Computed values

compound	case	functional	remark	A$_{iso}$(¹¹⁵In) [MHz]	¹¹⁵In hyperfine interaction along the principal axis of weakest coupling [MHz]	principal value of A(¹¹⁵In) with the second-largest magnitude [MHz]	¹¹⁵In hyperfine interaction along the principal axis of strongest coupling [MHz]
a-InGaZnO$_{4}$ at a low density of 4.75 g/cm³	In atom (neighbours O at 2.12, 2.12 and 2.13 Å; nearest metal In at 3.25 Å; 2.36 Å from the defect) with the most spin in its sphere at an O vacancy (charge +1; the missing O was bonded to 3 In and 1 Ga; nearest metals In at 2.3 Å, Ga at 2.3 Å, In at 2.4 Å, In at 2.5 Å and In at 3.6 Å)	LAK on r2SCAN geometries	not checked against measurements; a learned potential made the glass; the isotropic part lacks core polarization; this form is never the stable one in HSE06	2388	2307	2309	2549